Within DFT (PBEsol), perovskite yttrium chromite ((100)-plane biaxial strain: +1%) (remark: not the ground state) is found to have a maximum site-projected spin moment of 2.993 μ_B. Experiment gives unstrained YCrO3 (orthorhombic perovskite, Pnma) an ordered moment of 3 μB (for Cr, neutron diffraction).